Simulation summary

HSE06 gives Ba₂HoGaSe₅ (P1̄, triclinic) a volume of 30 Å³ per atom.

an estimate of Ce³⁺'s light (r2SCAN+U ΔSCF and a learned potential's force constants) predicts that LiSr₂Mg₂AlN₄ (P1, triclinic) has an estimated Stokes shift of Ce³⁺ of 0.52 eV and an estimated width of each of Ce³⁺'s two emission bands at 300 K of 292 meV.